crystal, space group, case, theory, remark, result
Pt4SeS3Te4, -, sheet, SevenNet-0 (machine-learned potential), doubtful: the cell and its end members may not have kept one structure, enthalpy of mixing from the two-dimensional end members PtSeTe and PtSTe of the same structure type 3.179 meV/atom
orthorhombic ordered Ge0.5Si0.5O2, Cmmm, "substitutional Al on the Si site, 1 in 4", DFT (PBEsol), -, lattice constant a 6.122 angstrom; lattice constant b 6.137 angstrom; unit-cell edge length c 2.805 angstrom; mean dopant–neighbour distance over the 6 closest atoms 1.881 angstrom; relative change in volume per atom 1.863 %
orthorhombic Cd2S2SeZn, Imm2, "(010) surface plane, 12.2 Å film", SCAN, -, ionization energy 5.98 eV
CrB-type strontium monosilicide, Cmcm, -, r2SCAN+rVV10, -, electronic density of states near the Fermi level (within about 0.2 eV) 0.320 states/eV per atom
monoclinic Ge3Si2Sn, Cm, "neutral Si antisite on the Ge site (next to 1 Ge, 1 Si and 2 Sn), 36-atom cell, from the pure elements", TPSS, doubtful: it includes the strain energy of another functional's geometry, formation energy E_f 0.07 eV
trigonal C3Ta2Zr, P-3m1, "(10-10) surface plane, 5.6 Å film", WC, doubtful: it includes the strain energy of another functional's geometry, surface energy γ 4.01 J m-2
orthorhombic CN2Nb2W, Amm2, "(010) surface plane, 7.3 Å film", SevenNet-l3i5 (machine-learned potential), -, surface energy γ 2.35 J m-2
Ta2NbV3N6, P31m, -, DFT-LDA, -, volume 11.4 Å³/atom